Computed values

| formula | case | theory | remark | energetically favoured charge state with the Fermi level at the valence-band maximum of single-layer MoS2 [e] | most stable charge state for EF at the CBM of single-layer MoS2 [e] |
|---|---|---|---|---|---|
| Cl on S's site with added H near the interface of amorphous HfO2 on monolayer MoS2 | 1.3 Å into the monolayer MoS2 from interface 1 | HISS | one site in one model; shallow levels aren't counted | 2 | 0.00 |
| S vacancy with added 2 F near the interface of amorphous SiO2 on monolayer MoS2 | 1.5 Å inside the MoS2 monolayer, measured from interface 1 | HISS | one site in one model; shallow levels aren't counted; a nearby site is lower; a lower state of another sort isn't counted; the defect moves or rebonds away from this site; includes a wider rearrangement of the stack | 2 | -1 |